{"compound": "Li3CeSb2", "space_group": "P-3m1", "method": "r²SCAN shifted to the HSE06 gap", "refractive index at long wavelengths": 3.45, "electronic permittivity": 11.9, "refractive index at 589 nm": 3.89, "birefringence at long wavelengths": 0.004, "birefringence at 589 nm": 0.494, "onset of direct absorption at 1 per μm [eV]": 1.40}
{"compound": "Nb5Te", "space_group": "Cmmm", "method": "r²SCAN", "states at the Fermi level [per eV per atom]": 0.62}
{"compound": "RaTa2V2O11", "space_group": "R-3m", "method": "HSE", "computed band gap [eV]": 4.10}
{"compound": "monoclinic Mg2Pd4Ga3", "space_group": "#12", "method": "r²SCAN", "states at the Fermi level per eV per atom of its element (Pd 4d)": 0.23, "states at the Fermi level per eV per atom of its element (Ga 4s)": 0.076, "states at the Fermi level per eV per atom of its element (Ga 4p)": 0.44}
{"compound": "tetragonal Ba2NiZnN", "space_group": "#123", "method": "r²SCAN", "resistivity times mean free path along worst axis [×10⁻¹⁶ Ω m²]": 34.0}
{"compound": "tetragonal CaZrPd2", "space_group": "#123", "method": "r²SCAN", "reflectance (450 nm) [%]": 42, "reflectance (550 nm) [%]": 49, "reflectance (633 nm) [%]": 58, "reflectance (650 nm) [%]": 61}
{"compound": "monoclinic FeSn2O2Cl2", "space_group": "#12", "method": "r²SCAN+U+rVV10", "bulk modulus [GPa]": 34}
{"compound": "hexagonal RbV3F9", "space_group": "#191", "method": "HSE", "sizes of the largest moments within atomic spheres (V) [μB]": 1.78}
{"compound": "monoclinic Ba2ZnO3", "space_group": "#15", "method": "r²SCAN", "mean Bader basin volume (Ba) [Å³]": 23.7, "mean Bader basin volume (Zn) [Å³]": 10.8, "mean Bader basin volume (O) [Å³]": 15.4}
{"compound": "tetragonal CsLiBr2", "space_group": "#129", "method": "r²SCAN+rVV10", "electrons per atom (filled shells, Cs 5p)": 6.0, "band centre from the valence band top (filled shells, Cs 5p) [eV]": -6.62, "electrons per atom (filled shells, Br 4p)": 5.8, "band centre from the valence band top (filled shells, Br 4p) [eV]": -1.07}
{"compound": "tetragonal CrNiPd2", "space_group": "#123", "method": "r²SCAN", "shear modulus [GPa]": 71.3, "Young's modulus [GPa]": 187, "Poisson ratio": 0.31, "density [g/cm³]": 9.82, "hydrostatic bulk modulus [GPa]": 164, "universal anisotropy index": 0.87}
{"compound": "orthorhombic MnOSe", "space_group": "#62", "method": "r²SCAN+rVV10", "largest spin moment within a sphere [μB]": 2.70, "best other order less best altermagnet [meV per magnetic atom]": -30}
{"compound": "hexagonal HfTaNi6", "space_group": "#187", "method": "r²SCAN", "nearest neighbours (Ni–Ni) [Å]": 2.44, "nearest neighbours (Hf–Ni) [Å]": 2.58, "nearest neighbours (Ta–Ni) [Å]": 2.58}
{"compound": "rhombohedral SrNbF6", "space_group": "#166", "method": "HSE", "computed least direct gap [eV]": 2.38}
{"compound": "Mg2Rh9Ir", "space_group": "P4/mmm", "method": "r²SCAN", "electrons per atom (filled shells, Rh 4d)": 8.3, "band centre from the Fermi level (filled shells, Rh 4d) [eV]": -2.70, "electrons per atom (filled shells, Ir 5d)": 7.8, "band centre from the Fermi level (filled shells, Ir 5d) [eV]": -3.78}
{"compound": "orthorhombic AgInSnSe3", "space_group": "#63", "method": "r²SCAN + SOC", "valence spin splitting [meV]": 0.00, "valence spin splitting coefficient α [eV Å]": 0.00, "conduction spin splitting [meV]": 0.00, "conduction spin splitting coefficient α [eV Å]": 0.00}
{"compound": "La3Ag2Ga9", "space_group": "Immm", "method": "r²SCAN", "permittivity at 633 nm (ε1)": -0.37, "permittivity at 633 nm (ε2)": 28}
{"compound": "monoclinic Sc6Ge2As3Te", "space_group": "#12", "method": "r²SCAN", "electrons per atom (filled shells, As 4s)": 1.6, "band centre from the Fermi level (filled shells, As 4s) [eV]": -10.69, "electrons per atom (filled shells, As 4p)": 4.1, "band centre from the Fermi level (filled shells, As 4p) [eV]": -2.57, "electrons per atom (filled shells, Te 5s)": 1.7, "band centre from the Fermi level (filled shells, Te 5s) [eV]": -12.08}
{"compound": "hexagonal SrCu3S3", "space_group": "#176", "method": "r²SCAN", "electrons per atom (filled shells, Cu 3d)": 9.7, "band centre from the Fermi level (filled shells, Cu 3d) [eV]": -2.13, "electrons per atom (filled shells, S 3p)": 5.1, "band centre from the Fermi level (filled shells, S 3p) [eV]": -3.51}
{"compound": "orthorhombic Ti13Sn3", "space_group": "#38", "method": "r²SCAN", "mean Bader charge (Ti) [e]": 0.40, "mean Bader charge (Sn) [e]": -1.75}
{"compound": "tetragonal Cs2CuCdCl6", "space_group": "#139", "method": "r²SCAN + SOC", "orbital moments (spins along c, Cu) [μB]": 0.074, "orbital moments (spins along [1 −1 0], Cu) [μB]": 0.025}
{"compound": "Ba2Bi3", "space_group": "Pnna", "method": "r²SCAN+rVV10", "states at Fermi level with spin-orbit coupling [per eV per atom]": 0.32}
{"compound": "monoclinic In3AsSe3", "space_group": "#8", "method": "r²SCAN+rVV10 shifted to the HSE06 gap", "refractive index at long wavelengths": 2.78, "electronic permittivity": 7.72, "refractive index at 589 nm": 3.08, "birefringence at long wavelengths": 0.029, "birefringence at 589 nm": 0.180, "onset of direct absorption at 1 per μm [eV]": 1.15}
{"compound": "orthorhombic GeAs2Te4", "space_group": "#62", "method": "r²SCAN+rVV10 shifted to the HSE06 gap", "refractive index at long wavelengths": 5.49, "electronic permittivity": 30.1, "refractive index at 589 nm": 4.97, "birefringence at long wavelengths": 1.772, "birefringence at 589 nm": 0.994, "onset of direct absorption at 1 per μm [eV]": 1.03}
{"compound": "monoclinic Mg3Sc2TaN6", "space_group": "#12", "method": "r²SCAN", "electrons per atom (filled shells, Sc 3d)": 1.4, "band centre from the Fermi level (filled shells, Sc 3d) [eV]": -2.28, "electrons per atom (filled shells, Ta 5d)": 2.7, "band centre from the Fermi level (filled shells, Ta 5d) [eV]": -3.31, "electrons per atom (filled shells, N 2p)": 4.5, "band centre from the Fermi level (filled shells, N 2p) [eV]": -2.06}
{"compound": "trigonal Y2MgZn6", "space_group": "#164", "method": "r²SCAN", "width of hyperbolic range [eV]": 0.00, "mean interband ε2 from 800 to 2500 nm": 48}
{"compound": "triclinic C18H26CuN4O8S2", "space_group": "#2", "method": "r²SCAN+rVV10", "hole mass (at 14° from [1−10]) [m_e]": 1.3, "hole mass (at 22° from a) [m_e]": 4.9}
{"compound": "orthorhombic Rb2NaTlP2", "space_group": "#72", "method": "r²SCAN+rVV10", "hole mass (along a) [m_e]": 0.49, "hole mass (along c) [m_e]": 1.1, "hole mass (along b) [m_e]": 6.2}
{"compound": "trigonal CsGaZrBr6", "space_group": "#163", "method": "r²SCAN+rVV10", "quadrupole coupling size (Ga) [MHz]": 2.71, "highest NQR line (Ga) [MHz]": 1.35, "field gradient Vzz (Zr) [×10²¹ V/m²]": -0.28, "field gradient's asymmetry (Zr)": 0.00, "quadrupole coupling size (Zr) [MHz]": 1.21, "highest NQR line (Zr) [MHz]": 0.362}
{"compound": "orthorhombic AgAu4", "space_group": "#71", "method": "r²SCAN", "absorption of a small sphere in water (400 to 700 nm) [μm²/μm³]": 35, "absorption of a small sphere in water (700 to 1350 nm) [μm²/μm³]": 0.76}
{"compound": "Y2Pd3PtIn2", "space_group": "P3m1", "method": "r²SCAN", "resistivity times mean free path along worst axis [×10⁻¹⁶ Ω m²]": 21.0}
{"compound": "orthorhombic PbAsO2F", "space_group": "#63", "method": "r²SCAN shifted to the HSE06 gap", "onset of direct absorption at 1 per μm [eV]": 3.26, "computed onset above band gap [eV]": 0.03, "onset of direct absorption at 10 per μm [eV]": 4.63, "direct absorption at 589 nm [per μm]": 0.00, "efficiency of an ideal solar cell 0.5 μm thick by direct absorption [%]": 2.4}